First-principles data

The reaction O-SiH2I* + NH3 → O-SiH2(NH2)* + HI (co-reactant's ligand exchange; following O-H* + SiH2I2 → O-SiH2I* + HI; the grafted Si is bonded to one O of the surface) on α-cristobalite SiO2(101) surface with a single-silanol density of 4.9 nm⁻² (A = 1.63 nm² per surface cell) was studied in r²SCAN+rVV10 (remark: the saddle covers only part of the step), where its lower bound on the transition state's imaginary frequency equals 69 cm-1.

Within r²SCAN+rVV10, the etch step (*Si)3Si• + CF3I(g) → (*Si)3SiI + CF3(g) (the dangling bond taking I from CF3I) on Si(111), with one H on each top Si atom (1.15 nm² cell) (remark: so low a frequency is only rough) is found to have a lower bound on the transition state's imaginary frequency of 182 cm-1.